Relaxed structures from a DFT study of GeH4 adsorbed on hydroxylated monoclinic HfO2(001), with 7.6 bridging OH per nm²

They can include metastable forms and reference structures, such as a clean host or a free molecule. Learned potentials proposed many of the starting structures, and made any amorphous part.

A slab (GeH20Hf32O72), relaxed in r2SCAN+rVV10 with the first 36 atoms held:
125
Lattice="10.179 0 0 0 10.3684 0 0 0 28" pbc="T T F"
H 3.292 1.962 5
H 8.381 1.962 5.001
H 3.289 7.146 5
H 8.379 7.145 5
O 3.831 1.323 5.473
O 8.92 1.323 5.473
O 3.829 6.508 5.472
O 8.919 6.507 5.472
H 0.565 0.193 5.641
H 5.654 0.192 5.641
H 0.564 5.377 5.64
H 5.653 5.374 5.643
O 4.339 3.885 5.775
O 9.429 3.885 5.775
O 4.34 9.069 5.774
O 9.429 9.069 5.774
O 1.188 0.791 6.1
O 6.277 0.791 6.099
O 1.187 5.975 6.099
O 6.276 5.973 6.1
Hf 2.993 4.966 6.691
Hf 8.083 4.966 6.691
Hf 2.994 10.15 6.691
Hf 8.083 10.15 6.691
Hf 5.069 2.405 6.925
Hf 10.159 2.406 6.925
Hf 5.069 7.59 6.924
Hf 10.158 7.59 6.924
O 1.733 3.438 7.218
O 6.823 3.437 7.218
O 1.733 8.621 7.218
O 6.823 8.621 7.218
O 3.591 1.225 8.029
O 8.681 1.225 8.029
O 3.591 6.409 8.028
O 8.681 6.409 8.028
O 4.034 3.887 8.312
O 9.123 3.887 8.312
O 4.035 9.072 8.312
O 9.123 9.071 8.313
O 0.815 1.643 8.834
O 5.905 1.642 8.834
O 0.815 6.827 8.834
O 5.904 6.827 8.834
Hf 2.463 2.771 9.203
Hf 7.552 2.772 9.203
Hf 2.463 7.955 9.202
Hf 7.551 7.956 9.204
Hf 4.701 0.217 9.657
Hf 9.789 0.218 9.655
Hf 4.699 5.402 9.655
Hf 9.788 5.402 9.655
O 1.296 4.257 9.947
O 6.386 4.257 9.947
O 1.298 9.443 9.945
O 6.388 9.442 9.95
O 3.13 1.327 10.598
O 8.219 1.327 10.598
O 3.13 6.511 10.596
O 8.218 6.512 10.597
O 3.621 3.839 10.877
O 8.711 3.839 10.876
O 3.624 9.023 10.877
O 8.712 9.024 10.882
O 0.363 0.905 11.531
O 5.452 0.904 11.535
O 0.361 6.089 11.531
O 5.453 6.09 11.532
Hf 2.054 4.949 11.818
Hf 7.145 4.949 11.819
Hf 2.054 10.13 11.819
Hf 7.148 10.135 11.825
Hf 4.283 2.398 12.272
Hf 9.376 2.398 12.272
Hf 4.292 7.586 12.273
Hf 9.376 7.583 12.274
O 0.857 3.513 12.629
O 5.943 3.512 12.626
O 0.865 8.684 12.619
O 5.955 8.693 12.63
O 2.705 1.28 13.172
O 7.802 1.285 13.173
O 2.717 6.464 13.168
O 7.799 6.468 13.173
O 3.169 3.946 13.44
O 8.259 3.949 13.436
O 3.174 9.13 13.438
O 8.268 9.138 13.453
O 4.989 1.761 14.267
O 10.087 1.758 14.263
O 5.004 6.942 14.273
O 10.094 6.931 14.265
Hf 1.675 2.761 14.542
Hf 6.758 2.762 14.539
Hf 1.681 7.936 14.535
Hf 6.77 7.949 14.549
Hf 3.743 0.213 14.79
Hf 8.832 0.226 14.812
Hf 3.749 5.398 14.79
Hf 8.835 5.395 14.79
O 0.48 4.393 15.345
O 5.571 4.399 15.345
O 0.483 9.563 15.312
O 5.567 9.585 15.335
O 2.397 1.294 15.722
O 7.435 1.278 15.705
O 2.401 6.472 15.717
O 7.492 6.476 15.72
H 1.102 5.001 15.795
H 6.192 5.007 15.796
H 1.095 10.159 15.786
H 6.188 10.214 15.763
O 2.921 3.847 15.996
O 8.013 3.836 15.99
O 2.914 9.031 15.996
O 8.009 9.036 16.012
H 8.56 3.192 16.447
H 3.463 3.2 16.454
H 3.449 8.386 16.466
H 8.549 8.383 16.464
H 9.809 1.426 17.028
H 1.268 0.074 18.304
Ge 0.468 1.362 18.314
H 1.367 2.583 18.35
H 9.668 1.382 19.479

A slab (GeH20Hf32O72), relaxed in r2SCAN+rVV10 with the first 36 atoms held:
125
Lattice="10.179 0 0 0 10.3684 0 0 0 28" pbc="T T F"
H 3.292 1.962 5
H 8.381 1.962 5.001
H 3.289 7.146 5
H 8.379 7.145 5
O 3.831 1.323 5.473
O 8.92 1.323 5.473
O 3.829 6.508 5.472
O 8.919 6.507 5.472
H 0.565 0.193 5.641
H 5.654 0.192 5.641
H 0.564 5.377 5.64
H 5.653 5.374 5.643
O 4.339 3.885 5.775
O 9.429 3.885 5.775
O 4.34 9.069 5.774
O 9.429 9.069 5.774
O 1.188 0.791 6.1
O 6.277 0.791 6.099
O 1.187 5.975 6.099
O 6.276 5.973 6.1
Hf 2.993 4.966 6.691
Hf 8.083 4.966 6.691
Hf 2.994 10.15 6.691
Hf 8.083 10.15 6.691
Hf 5.069 2.405 6.925
Hf 10.159 2.406 6.925
Hf 5.069 7.59 6.924
Hf 10.158 7.59 6.924
O 1.733 3.438 7.218
O 6.823 3.437 7.218
O 1.733 8.621 7.218
O 6.823 8.621 7.218
O 3.591 1.225 8.029
O 8.681 1.225 8.029
O 3.591 6.409 8.028
O 8.681 6.409 8.028
O 4.033 3.887 8.314
O 9.124 3.887 8.312
O 4.034 9.071 8.311
O 9.123 9.072 8.312
O 0.815 1.643 8.835
O 5.905 1.642 8.834
O 0.815 6.827 8.835
O 5.904 6.827 8.834
Hf 2.462 2.772 9.204
Hf 7.553 2.771 9.202
Hf 2.463 7.956 9.202
Hf 7.552 7.955 9.202
Hf 4.699 0.218 9.655
Hf 9.788 0.218 9.655
Hf 4.699 5.402 9.655
Hf 9.791 5.401 9.656
O 6.388 4.26 9.944
O 1.296 9.442 9.947
O 6.386 9.441 9.947
O 1.299 4.258 9.951
O 3.129 1.328 10.597
O 8.219 1.327 10.596
O 3.129 6.511 10.599
O 8.22 6.511 10.597
O 3.622 3.84 10.882
O 8.714 3.838 10.876
O 3.622 9.023 10.875
O 8.71 9.023 10.877
O 0.363 0.906 11.532
O 5.45 0.904 11.532
O 0.363 6.088 11.536
O 5.452 6.089 11.532
Hf 7.144 4.946 11.818
Hf 2.059 4.951 11.826
Hf 2.055 10.133 11.819
Hf 7.143 10.132 11.819
Hf 4.287 2.4 12.274
Hf 9.381 2.401 12.272
Hf 4.287 7.583 12.273
Hf 9.373 7.582 12.272
O 0.867 3.507 12.628
O 5.955 3.499 12.617
O 0.853 8.696 12.626
O 5.946 8.696 12.63
O 2.71 1.284 13.171
O 7.807 1.278 13.168
O 2.712 6.469 13.177
O 7.794 6.463 13.17
O 8.264 3.945 13.436
O 3.168 9.134 13.434
O 8.258 9.129 13.441
O 3.18 3.956 13.454
O 5.005 1.748 14.264
O 10.092 1.758 14.273
O 4.996 6.943 14.268
O 10.079 6.945 14.266
Hf 1.679 2.765 14.547
Hf 6.772 2.751 14.534
Hf 1.668 7.946 14.538
Hf 6.766 7.944 14.546
Hf 3.745 0.213 14.787
Hf 8.838 0.212 14.79
Hf 3.744 5.41 14.816
Hf 8.832 5.397 14.789
O 0.478 4.402 15.333
O 5.575 4.376 15.311
O 0.48 9.583 15.343
O 5.566 9.578 15.348
O 2.403 1.294 15.719
O 7.488 1.286 15.716
O 2.339 6.459 15.713
O 7.49 6.478 15.72
H 1.1 5.037 15.754
H 6.184 4.973 15.788
H 1.103 10.191 15.792
H 6.19 10.189 15.792
O 2.919 3.848 16.011
O 8.005 3.844 15.994
O 2.918 9.024 15.984
O 8.009 9.032 15.999
H 3.46 3.191 16.455
H 8.544 3.2 16.46
H 3.465 8.398 16.466
H 8.549 8.383 16.456
H 4.875 6.41 16.952
Ge 4.36 6.382 18.396
H 3.49 5.158 18.593
H 3.56 7.656 18.615
H 5.576 6.354 19.307

A slab (GeH20Hf32O72), relaxed in r2SCAN+rVV10 with the first 36 atoms held:
125
Lattice="10.179 0 0 0 10.3684 0 0 0 28" pbc="T T F"
H 3.292 1.962 5
H 8.381 1.962 5.001
H 3.289 7.146 5
H 8.379 7.145 5
O 3.831 1.323 5.473
O 8.92 1.323 5.473
O 3.829 6.508 5.472
O 8.919 6.507 5.472
H 0.565 0.193 5.641
H 5.654 0.192 5.641
H 0.564 5.377 5.64
H 5.653 5.374 5.643
O 4.339 3.885 5.775
O 9.429 3.885 5.775
O 4.34 9.069 5.774
O 9.429 9.069 5.774
O 1.188 0.791 6.1
O 6.277 0.791 6.099
O 1.187 5.975 6.099
O 6.276 5.973 6.1
Hf 2.993 4.966 6.691
Hf 8.083 4.966 6.691
Hf 2.994 10.15 6.691
Hf 8.083 10.15 6.691
Hf 5.069 2.405 6.925
Hf 10.159 2.406 6.925
Hf 5.069 7.59 6.924
Hf 10.158 7.59 6.924
O 1.733 3.438 7.218
O 6.823 3.437 7.218
O 1.733 8.621 7.218
O 6.823 8.621 7.218
O 3.591 1.225 8.029
O 8.681 1.225 8.029
O 3.591 6.409 8.028
O 8.681 6.409 8.028
O 4.034 3.887 8.312
O 9.123 3.887 8.312
O 4.035 9.072 8.312
O 9.123 9.071 8.313
O 0.815 1.643 8.835
O 5.905 1.642 8.834
O 0.815 6.827 8.834
O 5.904 6.827 8.834
Hf 2.463 2.771 9.203
Hf 7.552 2.772 9.203
Hf 2.463 7.955 9.202
Hf 7.551 7.956 9.204
Hf 4.701 0.217 9.657
Hf 9.789 0.218 9.656
Hf 4.699 5.402 9.655
Hf 9.789 5.402 9.655
O 1.296 4.256 9.948
O 6.386 4.257 9.947
O 1.298 9.444 9.944
O 6.388 9.442 9.951
O 3.131 1.327 10.597
O 8.218 1.327 10.599
O 3.13 6.511 10.596
O 8.219 6.512 10.597
O 3.62 3.839 10.877
O 8.711 3.839 10.876
O 3.624 9.023 10.876
O 8.712 9.024 10.882
O 0.363 0.904 11.533
O 5.453 0.904 11.536
O 0.361 6.088 11.532
O 5.453 6.09 11.532
Hf 2.054 4.947 11.819
Hf 7.145 4.949 11.819
Hf 2.054 10.13 11.818
Hf 7.149 10.135 11.826
Hf 4.283 2.398 12.272
Hf 9.376 2.399 12.274
Hf 4.292 7.585 12.272
Hf 9.377 7.584 12.274
O 0.856 3.512 12.63
O 5.943 3.512 12.626
O 0.865 8.683 12.617
O 5.956 8.691 12.628
O 2.705 1.279 13.17
O 7.802 1.285 13.178
O 2.718 6.462 13.168
O 7.799 6.468 13.171
O 3.169 3.944 13.441
O 8.258 3.949 13.435
O 3.175 9.129 13.437
O 8.27 9.14 13.454
O 4.99 1.76 14.266
O 10.086 1.759 14.268
O 5.003 6.942 14.273
O 10.095 6.931 14.264
Hf 1.676 2.759 14.547
Hf 6.758 2.761 14.539
Hf 1.683 7.935 14.534
Hf 6.769 7.95 14.547
Hf 3.743 0.213 14.789
Hf 8.834 0.226 14.816
Hf 3.749 5.396 14.79
Hf 8.835 5.397 14.787
O 0.477 4.393 15.348
O 5.57 4.399 15.343
O 0.486 9.56 15.311
O 5.568 9.586 15.334
O 2.4 1.294 15.72
O 7.43 1.275 15.714
O 2.399 6.471 15.716
O 7.493 6.478 15.719
H 1.1 5.003 15.794
H 6.192 5.006 15.793
H 1.095 10.156 15.79
H 6.189 10.22 15.754
O 2.919 3.848 15.999
O 8.007 3.84 15.985
O 2.916 9.028 15.995
O 8.008 9.033 16.011
H 3.459 3.199 16.457
H 8.551 3.215 16.47
H 3.453 8.384 16.461
H 8.55 8.375 16.455
H 9.965 1.212 16.96
Ge 9.436 1.19 18.399
H 8.639 2.468 18.606
H 8.561 10.338 18.594
H 0.466 1.162 19.319

A slab (GeH20Hf32O72), relaxed in r2SCAN+rVV10 with the first 36 atoms held:
125
Lattice="10.179 0 0 0 10.3684 0 0 0 28" pbc="T T F"
H 3.292 1.962 5
H 8.381 1.962 5.001
H 3.289 7.146 5
H 8.379 7.145 5
O 3.831 1.323 5.473
O 8.92 1.323 5.473
O 3.829 6.508 5.472
O 8.919 6.507 5.472
H 0.565 0.193 5.641
H 5.654 0.192 5.641
H 0.564 5.377 5.64
H 5.653 5.374 5.643
O 4.339 3.885 5.775
O 9.429 3.885 5.775
O 4.34 9.069 5.774
O 9.429 9.069 5.774
O 1.188 0.791 6.1
O 6.277 0.791 6.099
O 1.187 5.975 6.099
O 6.276 5.973 6.1
Hf 2.993 4.966 6.691
Hf 8.083 4.966 6.691
Hf 2.994 10.15 6.691
Hf 8.083 10.15 6.691
Hf 5.069 2.405 6.925
Hf 10.159 2.406 6.925
Hf 5.069 7.59 6.924
Hf 10.158 7.59 6.924
O 1.733 3.438 7.218
O 6.823 3.437 7.218
O 1.733 8.621 7.218
O 6.823 8.621 7.218
O 3.591 1.225 8.029
O 8.681 1.225 8.029
O 3.591 6.409 8.028
O 8.681 6.409 8.028
O 4.034 3.887 8.312
O 9.123 3.887 8.312
O 4.035 9.072 8.312
O 9.123 9.071 8.313
O 0.815 1.643 8.834
O 5.905 1.642 8.834
O 0.815 6.827 8.834
O 5.904 6.827 8.834
Hf 2.463 2.771 9.203
Hf 7.552 2.772 9.203
Hf 2.463 7.955 9.202
Hf 7.551 7.956 9.204
Hf 4.701 0.217 9.657
Hf 9.789 0.218 9.655
Hf 4.699 5.402 9.655
Hf 9.789 5.402 9.655
O 1.296 4.257 9.947
O 6.386 4.257 9.947
O 1.298 9.443 9.945
O 6.388 9.442 9.95
O 3.131 1.327 10.598
O 8.219 1.327 10.598
O 3.13 6.511 10.596
O 8.219 6.512 10.597
O 3.621 3.839 10.877
O 8.711 3.839 10.876
O 3.624 9.023 10.877
O 8.712 9.024 10.881
O 0.363 0.904 11.531
O 5.453 0.904 11.535
O 0.361 6.089 11.531
O 5.453 6.09 11.532
Hf 2.054 4.948 11.819
Hf 7.145 4.949 11.82
Hf 2.054 10.13 11.819
Hf 7.148 10.134 11.825
Hf 4.284 2.398 12.272
Hf 9.377 2.398 12.272
Hf 4.292 7.585 12.273
Hf 9.376 7.583 12.274
O 0.857 3.512 12.629
O 5.943 3.512 12.626
O 0.865 8.684 12.618
O 5.955 8.693 12.63
O 2.705 1.279 13.172
O 7.802 1.284 13.173
O 2.718 6.463 13.169
O 7.8 6.468 13.173
O 3.169 3.946 13.44
O 8.259 3.949 13.436
O 3.175 9.13 13.439
O 8.268 9.138 13.453
O 4.989 1.76 14.267
O 10.087 1.758 14.263
O 5.004 6.942 14.273
O 10.095 6.931 14.265
Hf 1.675 2.761 14.543
Hf 6.759 2.762 14.539
Hf 1.682 7.936 14.536
Hf 6.77 7.949 14.55
Hf 3.744 0.212 14.79
Hf 8.833 0.225 14.811
Hf 3.75 5.398 14.79
Hf 8.835 5.395 14.79
O 0.48 4.393 15.345
O 5.571 4.399 15.344
O 0.483 9.563 15.311
O 5.568 9.586 15.336
O 2.397 1.294 15.722
O 7.437 1.278 15.706
O 2.401 6.473 15.717
O 7.493 6.477 15.721
H 1.101 5 15.797
H 6.192 5.004 15.797
H 1.095 10.16 15.785
H 6.189 10.214 15.763
O 2.921 3.847 15.996
O 8.012 3.836 15.991
O 2.914 9.031 15.997
O 8.01 9.036 16.012
H 3.462 3.2 16.456
H 8.556 3.192 16.453
H 3.449 8.386 16.466
H 8.55 8.383 16.463
H 9.82 1.426 17.031
H 1.268 0.051 18.296
Ge 0.467 1.338 18.323
H 1.367 2.558 18.393
H 9.656 1.337 19.479
